Calculated properties

Task: estimate the r2SCAN+rVV10 result for Ca2CoTeO6 in P2_1/c, #14.
Answer: magnetic moment per atom 0.30 μ_B/atom

Q: What does DFT (PBEsol) give for K2TlFeO4 in I-4 (remark: not the ground state)?
A: The magnetic moment per atom is 0.62 μ_B/atom.

Q: What does rMS-RPBEl give for Mn3CuO4 in Fmmm, #69?
A: The magnetic moment per atom is 1.27 μ_B/atom.

Task: estimate the HSE06 hybrid DFT result for a Co8Sn(100) slab in I4/mmm, #139 (11.3 Å slab) (remark: doubtful: the run may have ended in a false, metastable or unconverged electronic or spin state).
Answer: magnetic moment per atom 1.67 μ_B/atom